Calculated properties

1. orthorhombic Hf0.5Zr0.5O2(100) on amorphous SiO2, Zr atom (bonded to 6 O at 1.99 to 2.20 Å; 2.4 Å from the defect's centre; 3.8 Å into the orthorhombic Hf0.5Zr0.5O2 from the interface) at an O vacancy (charge +2; 3.0 Å into the orthorhombic Hf0.5Zr0.5O2 from the interface) in a stack: DFT-HSE06 (remark: one small model of the interface; the alloy is an ordered stand-in) q_IAO(Zr) in the ground state 1.59 e
2. Hf₀.₅Zr₀.₅O₂/SiO₂/Si(001), Zr atom (bonded to 7 O at 1.96 to 2.42 Å; 0.3 Å into the amorphous SiO2 from the SiO2/Hf0.5Zr0.5O2 interface nearest the channel's lower face) in a stack: DFT-HSE06 (remark: one small model of the interface) q_IAO(Zr) in the ground state 1.66 e